Simulation summary

HSEsol gives In₃Al₂P₅(010) surface (space group Cm) (4.0 Å thick film) an EA of 3.49 eV.

v2-sregTM predicts that a Ge_Si center in A15 W₃Si (space group Pm-3n) (12.5% Ge doping) has a DOS near EF (about ±0.4 eV) of 0.435 states/eV per atom.